Computed values

Task: estimate the DFT-PBEsol result for the (11-20) surface of KAgF6 [R-3m] (11.5 Å film).
Answer: surface energy σ 0.06 J/m²